{"formula": "Mg2Rh3Sn", "sg": "P-3m1", "xc": "r2SCAN", "formation enthalpy [eV/atom]": -0.66}
{"formula": "In5PdNiSr", "sg": "Imm2", "xc": "r2SCAN", "formation enthalpy [eV/atom]": -0.44}
{"formula": "Ga3CoYGe", "sg": "I4mm", "xc": "r2SCAN", "formation enthalpy [eV/atom]": -0.48}
{"formula": "Zn2Cu6Ca3", "sg": "Im-3m", "xc": "r2SCAN", "formation enthalpy [eV/atom]": -0.14}
{"formula": "Tl2InPuCl8", "sg": "P2/m", "xc": "r2SCAN+rVV10", "formation enthalpy [eV/atom]": -1.67}
{"formula": "ScCu5Zn7", "sg": "Imm2", "xc": "r2SCAN", "formation enthalpy [eV/atom]": -0.19}
{"formula": "Ta4FeTe4", "sg": "Pbam", "xc": "r2SCAN+rVV10", "formation enthalpy [eV/atom]": -0.38}
{"formula": "Zn3CuNi12", "sg": "P4/mmm", "xc": "r2SCAN", "formation enthalpy [eV/atom]": -0.06}
{"formula": "CaLaIr4", "sg": "F-43m", "xc": "r2SCAN", "formation enthalpy [eV/atom]": -0.66}
{"formula": "CuCrZrS4", "sg": "P2/m", "xc": "r2SCAN", "formation enthalpy [eV/atom]": -1.17}
{"formula": "Ag2MgCa3", "sg": "P4/mmm", "xc": "r2SCAN", "formation enthalpy [eV/atom]": -0.20}
{"formula": "GaPtNb2", "sg": "Pmmm", "xc": "r2SCAN", "formation enthalpy [eV/atom]": -0.52}
{"formula": "ReK3O4", "sg": "I-42m", "xc": "r2SCAN", "formation enthalpy [eV/atom]": -1.84}
{"formula": "AuAg2Mg", "sg": "I-4m2", "xc": "r2SCAN", "formation enthalpy [eV/atom]": -0.26}
{"formula": "Ni8V2B", "sg": "Immm", "xc": "r2SCAN", "formation enthalpy [eV/atom]": -0.18}
{"formula": "K3SiSe3", "sg": "C2/m", "xc": "r2SCAN+rVV10", "formation enthalpy [eV/atom]": -1.24}
{"formula": "Ga3Au4MgSr2", "sg": "P-4m2", "xc": "r2SCAN", "formation enthalpy [eV/atom]": -0.65}
{"formula": "Au3K2RbP2", "sg": "R-3m", "xc": "r2SCAN+rVV10", "formation enthalpy [eV/atom]": -0.56}
{"formula": "GaRuNiMg", "sg": "Pmmm", "xc": "r2SCAN", "formation enthalpy [eV/atom]": -0.27}
{"formula": "Nb3Sb3O13", "sg": "Cm", "xc": "r2SCAN", "formation enthalpy [eV/atom]": -2.23}
{"formula": "ZnRh5Ti6", "sg": "C2/m", "xc": "r2SCAN", "formation enthalpy [eV/atom]": -0.71}
{"formula": "Al11CrCa", "sg": "C2/m", "xc": "r2SCAN", "formation enthalpy [eV/atom]": -0.12}
{"formula": "Zn7AuLa2", "sg": "P-4m2", "xc": "r2SCAN", "formation enthalpy [eV/atom]": -0.42}
{"formula": "K2NHS2O7", "sg": "P21/c", "xc": "r2SCAN", "formation enthalpy [eV/atom]": -1.42}